compound & space group & system & method & remark & mean outward shift of the defect site's first shell of neighbours [Å] & largest shift of a host atom [Å] \\
\hline
NpB2C & R-3m & neutral C vacancy, 24-atom cell & PBEsol & - & -0.180 & 0.180 \\
BaAuZnIn & R3m, no. 160 & neutral zinc antisite on the gold site (Zn_Au), 32-atom cell & r2SCAN & - & -0.035 & 0.142 \\
Mg4Pt5Al & P4/mmm, no. 123 & neutral platinum antisite on the magnesium site (Pt_Mg) (site 1 of 2), 40-atom cell & r2SCAN & - & 0.017 & 0.039 \\
Mg3Cd3Zn2O8 & Amm2, no. 38 & neutral zinc antisite on the magnesium site (Zn_Mg) (site 3 of 3), 32-atom cell & r2SCAN & - & 0.009 & 0.112 \\
Co4ZnSi3 & R3, no. 146 & neutral silicon-site vacancy (V_Si), 32-atom cell & PBEsol & - & -0.022 & 0.099 \\
Ta2Rh3 & Fdd2, no. 43 & neutral rhodium-site vacancy (V_Rh) (site 1 of 2), 30-atom cell & r2SCAN & - & -0.040 & 0.098 \\
CdHg6Te7 & R3m, no. 160 & neutral tellurium-site vacancy (V_Te) (site 2 of 7), 42-atom cell & PBEsol & - & 0.010 & 1.624 \\
Sn2SiGe2 & P1 & neutral Si vacancy (next to 3 Ge and 1 Sn), 30-atom cell & PBEsol & - & -0.423 & 1.904 \\
Sc3RuGa2Al3 & P31m & neutral Al vacancy, 27-atom cell & r2SCAN & - & -0.040 & 0.102 \\
BaBi4O6Cl2 & I4/mmm, no. 139 & neutral bismuth-site vacancy (V_Bi) (site 1 of 2), 26-atom cell & r2SCAN+D3(BJ) & - & 0.078 & 0.518 \\
Ba2CN2I2 & C2/m & neutral C-on-I antisite, 28-atom cell & r2SCAN & - & -0.042 & 0.255 \\
Zr10FeSb5 & C2, no. 5 & neutral zirconium-site vacancy (V_Zr) (15-fold site), 32-atom cell & r2SCAN & - & 0.006 & 0.133 \\
W3MoGe2Si6 & C2/m & neutral W-on-Ge antisite, 36-atom cell & r2SCAN & - & -0.002 & 0.059 \\
Ta2RuCoSi2 & R-3m, no. 166 & neutral silicon-site vacancy (V_Si), 24-atom cell & r2SCAN & - & -0.027 & 0.366 \\
GeSi11 & C222, no. 21 & neutral silicon-site vacancy (V_Si) (site 1 of 5), 24-atom cell & r2SCAN & - & -0.017 & 0.086 \\
Ti2Mn2Rh2GaAl & P-4m2 & neutral Ga vacancy, 32-atom cell & PBEsol & - & -0.145 & 0.191 \\
CaPd2O4 & I41/a, no. 88 & neutral calcium antisite on the palladium site (Ca_Pd), 28-atom cell & r2SCAN & - & 0.252 & 0.313 \\
Ca2Ga5Al3 & P-4m2, no. 115 & neutral aluminum antisite on the gallium site (Al_Ga) (site 3 of 4), 30-atom cell & r2SCAN & - & 0.021 & 0.059 \\
Ca2MgPt7P3 & I-4m2 & neutral Ca vacancy, 26-atom cell & r2SCAN & - & -0.014 & 0.169 \\
TiPdGe & P-6m2, no. 187 & neutral germanium-site vacancy (V_Ge), 36-atom cell & r2SCAN & - & -0.167 & 0.167 \\
Ca2PtAu & Amm2, no. 38 & neutral calcium antisite on the gold site (Ca_Au), 24-atom cell & r2SCAN & - & 0.123 & 0.232 \\
VNi7 & P-6m2, no. 187 & neutral nickel-site vacancy (v_Ni) (site 1 of 3), 24-atom cell & r2SCAN & doubtful & -0.023 & 0.031 \\
Mg3CdZn4O8 & P3m1, no. 156 & neutral zinc antisite on the magnesium site (Zn_Mg) (site 2 of 3), 48-atom cell & r2SCAN & - & 0.010 & 0.017 \\
HfCo2NiSi5 & P3m1, no. 156 & neutral silicon-site vacancy (V_Si) (site 4 of 5), 36-atom cell & r2SCAN & - & -0.038 & 0.164 \\